At the PBEsol ΔSCF on r²SCAN+rVV10 geometries level, an N atom (in C6H16NSi; bonded to 2 C and Si, and to Ga of the surface) of reacted SiH3(NiPr2) (split into C6H16NSi (on Ga and N) and H (on Ga)) on clean GaN(10-10) slab (coverage 1.01 per nm²) (remark: not checked against measurements; other products may be lower) shows a N 1s core-level shift (CLS) referenced to N coordinated by 2 C and Si in gas-phase SiH3(NiPr2) of 0.72 eV. At the r²SCAN ΔSCF on r²SCAN+rVV10 geometries level, an N atom (bonded to 3 C and Al) of intact adsorbed AlH3(NMe3) on bare Mo(110) (coverage 0.89 per nm²) (remark: not checked against measurements; at best metastable, as a reacted form is lower; the hole is probably overscreened in this small cell) shows a core-level N 1s binding-energy shift (relative to N bonded to 3 C and Al in gaseous AlH3(NMe3), after adding the adsorbate-free surface's work function) of 0.18 eV and a final-state (screening) part of the N 1s shift (relative to N bonded to 3 C and Al in gaseous AlH3(NMe3), after adding the adsorbate-free surface's work function) of -1.65 eV. At the HSE06 ΔSCF level, an N atom (bonded to 1 Al at 1.87 Å and 3 Ga at 1.93 to 1.99 Å; 3.3 Å from the defect's centre; 1.1 Å into the Al0.25Ga0.75N from the interface at the Ga face (0001) of GaN) at an N vacancy (charge -1; 1.6 Å into the GaN from the interface at the Ga face (0001) of GaN) in a stack of Al0.25Ga0.75N grown pseudomorphically on GaN(0001) (remark: atoms' shifts narrowly missed their lab check; one small model of the interface; the alloy is an ordered stand-in) shows a N 1s chemical shift relative to the same atom in the absence of the defect of -0.75 eV. At the HSE06 ΔSCF on r²SCAN geometries level, a nitrogen–germanium defect pair (N_O–Ge_Y) in bixbyite Y2O3 (charge -2, on the Y site with 6 O at 2.28 Å, atom: N with 1 Ge at 1.86 Å and 3 Y at 2.28 to 2.36 Å, part of the defect) (remark: such values missed their lab check) shows a N 1s core-level binding energy shift relative to substitutional N on the O site in charge state -1 of 0.65 eV. At the PBEsol ΔSCF on HSE06 geometries level, an N atom (bonded to 1 H at 1.01 Å and 2 Si at 1.71 to 1.75 Å; 5.1 Å from the defect's centre; 2.9 Å into the amorphous Si3N4 from the other interface) at an N vacancy (charge -1; 5.8 Å into the amorphous Si3N4 from the interface) in a stack of SiO2 film on Si3N4 (remark: atoms' shifts narrowly missed their lab check; one small model of the interface; a lower structure may be missing) shows a N 1s XPS peak shift toward higher binding energy from the average position inside the amorphous Si3N4 before the defect is introduced of 0.16 eV, a ΔE_init(N 1s) relative to the mean binding energy inside defect-free a-Si3N4 of -0.27 eV and a N 1s binding energy shift arising from final-state effects, relative to the average line inside the amorphous Si3N4 in the absence of the defect of 0.43 eV. According to PBEsol ΔSCF on r²SCAN+rVV10 geometries, an N atom (in C4H12GaN2; bonded to 2 C and Ga) of the adsorbed product of the step O-H* + Ga(NMe2)3 → O-Ga(NMe2)2* + HNMe2 on hydroxylated wurtzite ZnO(0001), with 5.6 bridging OH per nm² (coverage 0.92 per nm²) (remark: not checked against measurements; the slab has an unscreened polarization field; the product may have lower forms) has a core-level N 1s binding-energy shift (relative to N bonded to 2 C and Ga in gaseous Ga(NMe2)3) of -2.73 eV. At the PBEsol ΔSCF on r²SCAN+rVV10 geometries level, an N atom (in C12H29N3Ta; bonded to C and Ta) of the adsorbed product of the step O-H* + Ta(NtBu)(NEt2)3 → O-Ta(NtBu)(NEt2)2* + HNEt2 on hydroxylated (0001) surface of α-Al2O3 with a bridging OH density of 15.3 nm⁻² (coverage 0.73 per nm²) (remark: not checked against measurements; the product may have lower forms) shows a core-level N 1s binding-energy shift (relative to N bonded to C and Ta in gaseous Ta(NtBu)(NEt2)3) of -1.25 eV. According to PBEsol ΔSCF on r²SCAN+rVV10 geometries, an N atom (bonded to 2 C and Hf, and to Si of the surface) of intact adsorbed HfCp(NMe2)3 on clean NiSi(010) (Pnma setting, b the shortest axis) (coverage 0.44 per nm²) (remark: not checked against measurements; the thin slab distorts; the surface is metastable, as it has a lower form) has a core-level N 1s binding-energy shift (relative to N bonded to 2 C and Hf in gaseous HfCp(NMe2)3, a mean over 3 such atoms, after adding the adsorbate-free surface's work function) of 1.35 eV. At the r²SCAN ΔSCF level, Si on N's site next to Ti on Si's site in beta-Si3N4 (P63/m) (charge +1, on the N site with 3 Si at 1.73 Å, atom: N with 2 Si at 1.71 Å and 1 Ti at 1.86 Å, 1.9 Å from the defect) (remark: such values missed their lab check) shows a ΔE_B(N 1s) relative to the same site in the perfect lattice of -0.14 eV, a N 1s core-level binding energy shift relative to the average over N sites in the perfect crystal of -0.04 eV, a N 1s initial-state CLS vs. the equivalent site in defect-free bulk of 0.29 eV and a final-state term of the N 1s CLS (referenced to the equivalent site in the defect-free bulk) of -0.43 eV. At the PBEsol ΔSCF on r²SCAN+rVV10 geometries level, an N atom (in C8H26HfN4; bonded to H, 2 C and Hf; donating an H bond to O) of reacted Hf(NMe2)4 (turned into C8H26HfN4 (with H2 from the slab, on O)) on monoclinic ZrO2(001) hydroxylated to 7.5 bridged OH groups/nm² (coverage 0.93 per nm²) (remark: not checked against measurements; other products may be lower) shows a N 1s binding energy shift relative to N bonded to 2 C and one Hf in gas-phase TDMAH of 1.43 eV. According to PBEsol ΔSCF on HSE06 geometries, an N atom (bonded to 3 Si at 1.75 to 1.95 Å; 2.4 Å from the defect's centre; 3.6 Å into the amorphous Si3N4 from the interface at the N face (000-1) of GaN) at interstitial H (charge +1; 1.9 Å into the amorphous Si3N4 from the interface at the N face (000-1) of GaN) in a stack of Si3N4/GaN stack with interfaces on the polar GaN faces (remark: atoms' shifts narrowly missed their lab check; one small model of the interface) has a N 1s chemical shift relative to the same atom in the absence of the defect of 0.80 eV, a N 1s core-level shift in the initial-state approximation, with respect to the same atom in the absence of the defect of 0.92 eV and a contribution of final-state screening to the nitrogen 1s XPS shift compared with the same atom without the defect of -0.12 eV. According to PBEsol ΔSCF on r²SCAN+rVV10 geometries, an N atom (in a molecule with no bond to the surface; bonded to 2 C and Mo; accepting an H bond from O; one of 2 alike) of intact adsorbed Mo(NtBu)2(NMe2)2 on α-cristobalite SiO2 (101) with silanol number α_OH = 4.9 nm⁻² (single silanols) (coverage 0.61 per nm²) (remark: not checked against measurements) has a N 1s CLS relative to N bonded to 2 C and one Mo in free bis(tert-butylimido)bis(dimethylamido)molybdenum of 0.84 eV. According to RPBE ΔSCF on r²SCAN+rVV10 geometries, an N atom (in C6H18N3Sn; bonded to 2 C and Sn) of reacted Sn(NMe2)4 (split into C6H18N3Sn (on Al) and C2H6N (on Al)) on Al(111) (clean surface) (coverage 0.91 per nm²) (remark: not checked against measurements; other products may be lower; the hole is probably overscreened in this small cell; a charge-transfer final state, so the main line may lie higher) has a N 1s BE shift vs. N bonded to 2 C and Sn in Sn(NMe2)4(g) (WF of adsorbate-free surface added) of -1.61 eV. At the r²SCAN ΔSCF on r²SCAN+rVV10 geometries level, an N atom (bonded to H, C and Si; one of 2 alike) of intact adsorbed SiH2(NHtBu)2 on Ru(0001) with 1 ML of H in fcc sites (coverage 0.63 per nm²) (remark: not checked against measurements; at best metastable, as a reacted form is lower) shows a core-level N 1s binding-energy shift (relative to N bonded to H, C and Si in gaseous SiH2(NHtBu)2, after adding the adsorbate-free surface's work function) of -0.75 eV, an initial-state part of the N 1s shift (relative to N bonded to H, C and Si in gaseous SiH2(NHtBu)2, after adding the adsorbate-free surface's work function) of 1.27 eV and a final-state (screening) part of the N 1s shift (relative to N bonded to H, C and Si in gaseous SiH2(NHtBu)2, after adding the adsorbate-free surface's work function) of -2.02 eV. At the RPBE ΔSCF on r²SCAN+rVV10 geometries level, an N atom (bonded to 2 C and Hf; one of 2 alike) of intact adsorbed Hf(NEtMe)4 on Ir(111) (clean surface) (coverage 0.63 per nm²) (remark: not checked against measurements) shows a core-level N 1s binding-energy shift (relative to N bonded to 2 C and Hf in gaseous Hf(NEtMe)4, after adding the adsorbate-free surface's work function) of -0.06 eV. According to r²SCAN ΔSCF on r²SCAN+rVV10 geometries, an N atom (bonded to N and C) of intact adsorbed benzotriazole on bare (101) surface of anatase TiO2 (coverage 0.86 per nm²) (remark: not checked against measurements) has a core-level N 1s binding-energy shift (relative to N bonded to N and C in gaseous benzotriazole) of -0.18 eV, an initial-state part of the N 1s shift (relative to N bonded to N and C in gaseous benzotriazole) of 1.08 eV and a final-state (screening) part of the N 1s shift (relative to N bonded to N and C in gaseous benzotriazole) of -1.26 eV. According to HSE06 ΔSCF on r²SCAN+rVV10 geometries, an N atom (in C6H18N3Ti; bonded to 2 C and Ti, and to Al of the surface; one of 2 alike) of the adsorbed product of the step Ti(NMe2)4 → Ti(NMe2)3* + NMe2* on bare AlN(10-10) (coverage 1.08 per nm²) (remark: not checked against measurements; the product may have lower forms) has a shift in nitrogen 1s binding energy from that of nitrogen bonded to 2 C and Ti in gaseous tetrakis(dimethylamino)titanium of 0.63 eV. According to HSE06 ΔSCF, an N atom (bonded to 4 Ga at 1.91 to 1.99 Å; 2.1 Å from the defect's centre; 1.5 Å into the GaN from the interface at the Ga face (0001) of GaN) at a Ga dangling bond (backed by three N) with added O (charge -1; 0.2 Å into the GaN from the interface at the Ga face (0001) of GaN) in a stack of SiO2/GaN stack with interfaces on the polar GaN faces (remark: atoms' shifts narrowly missed their lab check; one small model of the interface) has a N 1s chemical shift relative to the same atom in the absence of the defect of -0.94 eV. According to PBEsol ΔSCF on r²SCAN+rVV10 geometries, an N atom (in C12H30N4W; bonded to C and W) of reacted W(NtBu)2(NMe2)2 (turned into C12H31N4OW (with OH from the slab, on Hf and O)) on hydroxylated monoclinic HfO2(-111), with 2.3 terminal OH and 2.3 bridging OH per nm² (coverage 0.57 per nm²) (remark: not checked against measurements; other products may be lower) has a core-level N 1s binding-energy shift (relative to N bonded to C and W in gaseous W(NtBu)2(NMe2)2) of 0.36 eV. At the r²SCAN ΔSCF level, C on Si's site next to N on C's site in 4H-SiC (P63mc) (4H polytype, charge -1, on the Si site with 4 C at 1.88 to 1.89 Å and the C site with 4 Si at 1.88 to 1.90 Å, atom: N with 3 Si at 1.77 Å, part of the defect) (remark: such values missed their lab check) shows a N 1s core-level binding energy shift relative to substitutional N on the C site in charge state +1 of -2.36 eV, an initial-state component of the N 1s XPS chemical shift, referenced to nitrogen substituting for carbon in the +1 charge state of -2.65 eV and a final-state contribution to the N 1s core-level shift relative to N on the C site in charge state +1 of 0.29 eV. According to PBEsol ΔSCF on r²SCAN+rVV10 geometries, an N atom (bonded to 2 H and C, and to Si of the surface) of intact adsorbed EtNH2 on adsorbate-free Si(100) with buckled Si-Si dimers in a p(2×2) arrangement (coverage 0.85 per nm²) (remark: not checked against measurements) has a core-level N 1s binding-energy shift (relative to N bonded to 2 H and C in gaseous EtNH2) of 1.42 eV. According to HSE06 ΔSCF, an N atom (bonded to 2 Si at 1.68 to 1.71 Å and 1 Ga at 1.91 Å; 2.7 Å from the defect's centre; 1.1 Å into the amorphous Si3N4 from the interface at the metal face (0001) of Al0.25Ga0.75N) at an N dangling bond (backed by two Si and one Al) (charge -1; 1.1 Å into the amorphous Si3N4 from the interface at the metal face (0001) of Al0.25Ga0.75N) in a stack of Si3N4/Al0.25Ga0.75N stack with interfaces on the polar Al0.25Ga0.75N faces (remark: atoms' shifts narrowly missed their lab check; one small model of the interface) has a N 1s chemical shift relative to the same atom in the absence of the defect of -0.78 eV.